Simulation summary

gas-phase ion-pair formation e⁻ + RuMe → Ru⁺ + CH3⁻ + e⁻ | r2SCAN-D4//ωB97X-D3(BJ) (remark: not checked against measurements; an atom's spin-orbit lowering may be too small) | thermochemical reaction threshold ΔE(0 K): 9.87 eV
the gas-phase ion-pair formation e⁻ + dmp → (CH3)2NCH2CH2CH⁺ (rearranged) + H⁻ + e⁻, parent molecule: 3-dimethylaminopropyl radical | PBE0-D3(BJ)//ωB97X-D3(BJ) (remark: not checked against measurements) | thermochemical reaction threshold ΔE(0 K): 8.40 eV